First-principles data

Bi2O2BrI [P4mm, No. 99], ultrathin sheet, 1L
functional: HSE06+D3(BJ)
calculated lowest direct band-gap energy E_dir: 2.911 eV
m_h* (harmonic average over directions): 0.427 m0

CuUPO [P4/nmm, No. 129]
functional: PBEsol+SOC
net spin moment: 0.38 Bohr magnetons per atom

Pb3MgS2Se2(10-10) [R-3m, No. 166], 3.6 Å thick
functional: DFT (LDA)
CBM depth below vacuum: 4.50 eV

palladium sulfide (Pd5S2) [C2/c, No. 15], (001) slab, 5.3 Å thick
functional: HSEsol
remark: doubtful: it includes the strain energy of another functional's geometry
γ_surf: 0.82 J/m²

Al2Ga3P4Sb [R3m, No. 160]
functional: DFT (LDA)
calculated bandgap energy: 0.00 eV

vanadium molybdenum selenide (V2MoSe6) [C2/m, No. 12]
functional: rVV10
softest optical mode frequency at q = 0 (negative if unstable): 67.12 1/cm

Zn3MgSSe3(11-20) [P3m1, No. 156], 4.0 Å thick
functional: HSEsol
ionisation energy: 6.92 eV

cesium zinc arsenide (CsZn4As3) [P4/mmm, No. 123], neutral point defect V_As (8-fold site), calculated in a cell of 32 atoms
functional: DFT (LDA)
calculated occupied-unoccupied gap: 0.000 eV

chromium tungsten osmium sulfide (CrW5Os2S8) [P1, No. 1]
functional: DFT-HSE06
remark: doubtful
calculated bandgap energy: 0.23 eV

strontium zinc gallium silicide (Sr2Zn3Ga4Si) [P-4m2, No. 115], neutral point defect V_Ga (site 1 of 3), 30-atom supercell, referenced to the pure elements
functional: WC
remark: doubtful: it includes the strain energy of another functional's geometry
formation energy E_f: 1.35 eV

francium manganese bromide (FrMnBr3) [P6_3/mmc, No. 194], point defect Cl_Br, 1 of 18 replaced
functional: DFT-HSE06
remark: not the ground state
calculated largest energy gap near the Fermi level: 3.949 eV
calculated occupied-unoccupied gap: 3.949 eV
total spin moment per cell: 30 Bohr magnetons
highest spin moment of any atom: 4.658 Bohr magnetons

V4Mo intermetallic [R-3m, No. 166], (0001) slab, 17.4 Å thick
functional: DFT (LDA)
electronic density of states near the Fermi level (within about 0.2 eV): 1.515 states/eV per atom